Crystal & System & Theory & Remark & Quadrupole coupling C_Q of ¹⁷O [MHz] \\
\hline
amorphous oxide with a metal composition of In:Ga:Zn = 1:1:4 & O atom (bonded to 1 In, 2 Ga and 1 Zn at 1.91 to 2.31 Å), quenched sample no. 2, free of defects & HSE06 on r2SCAN geometries & such values missed their lab check; a learned potential made the glass & -2.78 \\
melt-quenched amorphous InGaZnO4 (quench rate 270 K/ps) & O atom (bonded to 3 In; 2.79 Å from the defect) at an O vacancy holding two H (charge +2; as one H on metal and a hydroxyl; the missing O was bonded to 2 In, 1 Ga and 1 Zn; nearest metals Ga at 1.7 Å, Zn at 2.2 Å, In at 2.3 Å, In at 2.3 Å and In at 3.7 Å) & HSE06 on r2SCAN geometries & such values missed their lab check; a learned potential made the glass & -4.31 \\